LaTiTe<sub>3</sub> (space group C2/m, monoclinic) / r²SCAN+rVV10 / density of states at the Fermi level with spin-orbit coupling: 0.23 per eV per atom